First-principles data

| Formula | System | Functional | Remark | Result |
|---|---|---|---|---|
| a free-standing (010) film of 6 cation layers cut from monoclinic (P21/c) ZrO2 | with 1 × (3 O replaced by 2 N) on each face per 27 Å² cell | r²SCAN+rVV10 | not checked against measurements | cation interlayer distance d_1,2, counted from the surface and averaged over the two sides of the slab 2.463 Å; cation interlayer distance d_2,3, counted from the surface and averaged over the two sides of the slab 2.623 Å; cation interlayer distance d_3,4, counted from the surface and averaged over the two sides of the slab 2.618 Å |
| vacuum-separated Hf0.5Zr0.5O2 (112) slab containing 8 cation planes and constructed from the tetragonal structure (space group P42/nmc) | indexed using lattice parameters 3.6, 3.6 and 5.2 Å, Hf planes alternating with Zr planes, 1 exchange(s) of type O → 2 Cl per 37 Å² on each of the two surfaces | r²SCAN+rVV10 | not checked against measurements; the film left that phase as it relaxed, and what it became depends on the search | cation interlayer distance d_1,2, counted from the surface and averaged over the two sides of the slab 1.527 Å; cation interlayer distance d_2,3, counted from the surface and averaged over the two sides of the slab 2.085 Å; cation interlayer distance d_3,4, counted from the surface and averaged over the two sides of the slab 1.587 Å; cation interlayer distance d_4,5, counted from the surface and averaged over the two sides of the slab 2.056 Å |
| free-standing (100) slab of antipolar orthorhombic (Pbca) HfO2 with 6 cation layers | planes indexed using lattice constants 10.0, 5.2, 5.0 Å, after adsorption of 1 HCl on each face of the 26 Å² cell | r²SCAN+rVV10 | not checked against measurements | cation interlayer distance d_1,2, counted from the surface and averaged over the two sides of the slab 2.291 Å; cation interlayer distance d_2,3, counted from the surface and averaged over the two sides of the slab 2.689 Å; cation interlayer distance d_3,4, counted from the surface and averaged over the two sides of the slab 2.297 Å |